Simulation summary

Within r²SCAN, trigonal BaSnTeO6 (P-31c) is found to have an enthalpy of formation of -1.96 eV atom⁻¹.
triclinic Ca2FeWO6 (P1) was studied in r2SCAN+U, where its enthalpy of formation equals -2.65 eV atom⁻¹.
Hf3Ti3CoAs2 (P-62m) was studied in r²SCAN, where its enthalpy of formation equals -0.75 eV atom⁻¹.
monoclinic HfNbNiGe2 (C2/m) was studied in r²SCAN, where its enthalpy of formation equals -0.61 eV atom⁻¹.